DFT results

crystal  symmetry  system  functional  remark  result
reaction SiFBrI2(g) → SiBrI2(g) + F(g)  -  -  B2GP-PLYP-D3(BJ)//ωB97X-D3(BJ)  not checked against measurements  bond dissociation energy at 0 K 6.13 eV
ScAl  Pm-3m  antisite disorder, long-range order parameter 0.75, where 1 is ordered and 0 random, atoms at rest, averaged over directions  LDA + Kubo-Greenwood on PBEsol geometries  not checked against measurements; run without spin, though such a defect may be magnetic  ρ_0 156 μΩ·cm